r2SCAN+rVV10 run on bare Ru(0001), Cl atom (bonded to Mo, and to Ru of the surface; one of 2 alike) of intact adsorbed MoCl5, coverage 0.99 per nm² finished: bond length d(Cl-Mo) = 2.40 Å, Cl–Ru(surf) bond length = 2.39 Å, vertical position with respect to the top non-H surface atom prior to adsorption = 2.4 Å
r2SCAN+rVV10 run on pristine Al(111), Cl atom (in Cl2MoO2; bonded to Mo) of reacted MoO2Cl2 (split into ClMo (on Al), 2 × O (on Al) and Cl (on Al)), adsorbed at a surface density of 0.91 × 10¹⁴ per cm² (remark: other products may be lower) finished: bond length d(Cl-Mo) = 2.28 Å, vertical position with respect to the top non-H surface atom prior to adsorption = 3.6 Å
r2SCAN+rVV10 run on bare W(110), Cl atom (in Cl4Mo; bonded to Mo, and to W of the surface; one of 2 alike) of the adsorbed product of the step MoCl5 → MoCl4* + Cl*, coverage 0.88 per nm² (remark: the product may have lower forms) finished: bond length d(Cl-Mo) = 2.44 Å, Cl–W(surf) bond length = 2.52 Å, vertical position with respect to the top non-H surface atom prior to adsorption = 2.6 Å
r2SCAN+rVV10 run on pristine Mo(110), Cl atom (bonded to Mo, and to Mo of the surface; one of 2 alike) of intact adsorbed MoCl5, adsorbed at a surface density of 0.89 × 10¹⁴ per cm² (remark: may be in another magnetic state; at best metastable, as a reacted form is lower) finished: bond length d(Cl-Mo) = 2.48 Å, Cl–Mo(surf) bond length = 2.41 Å, vertical position with respect to the top non-H surface atom prior to adsorption = 2.5 Å
r2SCAN+rVV10 run on clean monoclinic HfO2(001) slab, Cl atom (in ClMoO2; bonded to Mo, and to Hf of the surface) of reacted MoO2Cl2 (split into ClMoO2 (on Hf and O) and Cl (on Hf)), adsorbed at a surface density of 0.95 × 10¹⁴ per cm² (remark: the surface is metastable, as it has a lower form; other products may be lower) finished: bond length d(Cl-Mo) = 2.64 Å, Cl–Hf(surf) bond length = 2.55 Å, vertical position with respect to the top non-H surface atom prior to adsorption = 1.1 Å
r2SCAN+rVV10 run on α-cristobalite SiO2(101) with 4.9 single silanols per nm², Cl atom (in Cl2MoO; bonded to Mo; accepting an H bond from O) of the adsorbed product of the step O-MoOCl3* + H → O-MoOCl2* + HCl (earlier: MoOCl4 binds at O-H and loses Cl as HCl), coverage 0.61 per nm² (remark: the product may have lower forms) finished: bond length d(Cl-Mo) = 2.32 Å, hydrogen-bond distance to the H of the donor O–H group = 2.41 Å, vertical position with respect to the top non-H surface atom prior to adsorption = 1.3 Å